First-principles data

Q: What does r²SCAN-L give for Sc<sub>3</sub>Bi<sub>2</sub>Se (space group C2/m)?
A: The density of states within about 0.4 eV of the Fermi level is 0.480 states/eV per atom.

Task: estimate the HSE12s result for Y<sub>3</sub>MnAl<sub>3</sub>Ge<sub>2</sub> (space group P-62m) (remark: not the ground state).
Answer: density of states within about 0.4 eV of the Fermi level 0.340 states/eV per atom, spin polarisation near the Fermi level -1.63 % and largest spin moment on one atom 4.194 μB

Task: estimate the DFT (LDA) result for Co<sub>2</sub>Ga<sub>2</sub>Sn (space group P-3m1).
Answer: density of states within about 0.4 eV of the Fermi level 0.754 states/eV per atom

Q: What does vdW-DF-cx give for Fe<sub>4</sub>RhPt (space group F-43m)?
A: The density of states within about 0.4 eV of the Fermi level is 1.128 states/eV per atom, the spin polarisation near the Fermi level is 21.57 % and the largest spin moment on one atom is 2.333 μB.

Task: estimate the optPBE-vdW result for Mg<sub>7</sub>Sc (space group Fm-3m).
Answer: density of states within about 0.4 eV of the Fermi level 0.748 states/eV per atom

Q: What does r²SCAN+D3(BJ) give for In<sub>15</sub>GeN<sub>12</sub>As<sub>4</sub> (space group Fmm2)?
A: The density of states within about 0.4 eV of the Fermi level is 0.076 states/eV per atom.

Task: estimate the DFT-HSE06 result for a Mo<sub>Hf</sub><sup>0</sup> center (site 3 of 3) in Hf<sub>3</sub>MoC<sub>2</sub>Si<sub>2</sub> (space group P3m1) (32-atom cell).
Answer: density of states within about 0.4 eV of the Fermi level 0.278 states/eV per atom

Task: estimate the DFT-HSE06 result for a Pd<sub>V</sub> center in B2 VRu (25% Pd).
Answer: density of states within about 0.4 eV of the Fermi level 0.693 states/eV per atom

Q: What does DFT-r2SCAN give for a neutral Au-on-Pd antisite in ScPdAuZn (space group F-43m) (32-atom cell)?
A: The density of states within about 0.4 eV of the Fermi level is 0.451 states/eV per atom.

Q: What does DFT-PBEsol give for a Sb<sub>As</sub> center (site 2 of 2) in La<sub>8</sub>As<sub>5</sub>P (space group I-4) (10% Sb)?
A: The density of states within about 0.4 eV of the Fermi level is 0.812 states/eV per atom.

Q: What does DFT-r2SCAN give for a F<sub>P</sub> center in molybdenum phosphide (space group P3m1) (1 in 18)?
A: The density of states within about 0.4 eV of the Fermi level is 0.448 states/eV per atom.

Task: estimate the HSEsol result for Y<sub>3</sub>Pd<sub>12</sub>Ag (space group P4/mmm).
Answer: density of states within about 0.4 eV of the Fermi level 0.414 states/eV per atom

Task: estimate the WC result for a Mo<sub>Cr</sub> center in NbCrPt<sub>6</sub> (space group P4/mmm) (1 in 4).
Answer: density of states within about 0.4 eV of the Fermi level 0.780 states/eV per atom, spin polarisation near the Fermi level 43.49 %, net spin moment of the cell 12.94 μB and largest spin moment on one atom 3.435 μB

Task: estimate the DFT (LDA) result for Mg<sub>4</sub>Rh<sub>7</sub>As<sub>6</sub> (space group Im-3m).
Answer: density of states within about 0.4 eV of the Fermi level 0.358 states/eV per atom

Q: What does r²SCAN+rVV10 give for a Ni<sub>Co</sub> center in tetragonal Rh<sub>2</sub>CoSb (1 in 8)?
A: The density of states within about 0.4 eV of the Fermi level is 0.378 states/eV per atom, the spin polarisation near the Fermi level is -12.32 %, the net spin moment of the cell is 17.36 μB and the largest spin moment on one atom is 1.999 μB.

Q: What does SG4 give for an Ag<sub>Cu</sub> center in La<sub>2</sub>CuIn<sub>7</sub> (space group P4mm) (1 in 4)?
A: The density of states within about 0.4 eV of the Fermi level is 0.428 states/eV per atom.

Q: What does r²SCAN+SOC give for ZrNi<sub>2</sub>Al<sub>5</sub> (space group I4/mmm)?
A: The density of states within about 0.4 eV of the Fermi level is 0.301 states/eV per atom.

Task: estimate the SCAN+rVV10 result for ScTe (space group P63/mmc).
Answer: density of states within about 0.4 eV of the Fermi level 0.641 states/eV per atom

Q: What does HSE12s give for a Rh<sub>Ta</sub><sup>0</sup> center in TaRhCu<sub>2</sub> (space group I-4m2) (36-atom cell)?
A: The density of states within about 0.4 eV of the Fermi level is 0.348 states/eV per atom.

Q: What does GAM give for a B<sub>C</sub> center in Fe<sub>2</sub>CoGaC (space group P2/m) (1 in 6)?
A: The density of states within about 0.4 eV of the Fermi level is 0.861 states/eV per atom, the spin polarisation near the Fermi level is -54.39 %, the net spin moment of the cell is 30.25 μB and the largest spin moment on one atom is 2.220 μB.

Q: What does MS-PBEl give for HfCrAl<sub>6</sub> (space group P4/mmm)?
A: The density of states within about 0.4 eV of the Fermi level is 0.341 states/eV per atom, the spin polarisation near the Fermi level is -23.79 % and the largest spin moment on one atom is 2.731 μB.

Task: estimate the rMS-RPBEl result for an As<sub>Al</sub><sup>0</sup> center (next to 6 As) in Al<sub>2</sub>PAs (space group R-3m) (32-atom cell).
Answer: density of states within about 0.4 eV of the Fermi level 0.277 states/eV per atom

Task: estimate the DFT-HSE06 result for a Cu<sub>Ag</sub><sup>0</sup> center in Au<sub>4</sub>AgCu<sub>2</sub> (space group Pbam) (28-atom cell).
Answer: density of states within about 0.4 eV of the Fermi level 0.247 states/eV per atom

Task: estimate the DFT-HSE06 result for a V<sub>Cu</sub><sup>0</sup> center in YCu<sub>4</sub>Ga<sub>8</sub> (space group C2/m) (26-atom cell).
Answer: density of states within about 0.4 eV of the Fermi level 0.249 states/eV per atom

Q: What does HSEsol give for pentatitanium trisilicide (space group P6<sub>3</sub>/mcm)?
A: The density of states within about 0.4 eV of the Fermi level is 0.411 states/eV per atom.

Task: estimate the BEEF-vdW result for NiCu7Zn4 (space group P-1).
Answer: density of states within about 0.4 eV of the Fermi level 0.323 states/eV per atom

Task: estimate the optPBE-vdW result for Zn substituting for Ga (next to 2 N) in Ga4NAs3 (space group Amm2) (1 in 16).
Answer: density of states within about 0.4 eV of the Fermi level 0.175 states/eV per atom

Q: What does DFT (LDA) give for a V<sub>In</sub><sup>0</sup> center in Ni<sub>4</sub>CuIn (space group F-43m) (24-atom cell) (remark: not the ground state; doubtful)?
A: The density of states within about 0.4 eV of the Fermi level is 1.083 states/eV per atom.

Q: What does DFT-r2SCAN give for an As<sub>Si</sub> center (site 4 of 5) in Si<sub>5</sub>C<sub>7</sub> (space group Pmm2) (1 in 20)?
A: The density of states within about 0.4 eV of the Fermi level is 0.114 states/eV per atom.

Q: What does DFT-PBEsol give for a neutral Ni vacancy (site 4 of 4) in TiNi9Sb2 (space group P4/mmm) (48-atom cell)?
A: The density of states within about 0.4 eV of the Fermi level is 0.649 states/eV per atom.

Task: estimate the DFT (LDA) result for Ba2Pd3AgIn4 (space group C222).
Answer: density of states within about 0.4 eV of the Fermi level 0.585 states/eV per atom

Task: estimate the DFT-r2SCAN result for an In<sub>Si</sub> center (next to 4 Si and 4 Zr) in zirconium disilicide (space group C2/c) (1 in 20).
Answer: density of states within about 0.4 eV of the Fermi level 0.206 states/eV per atom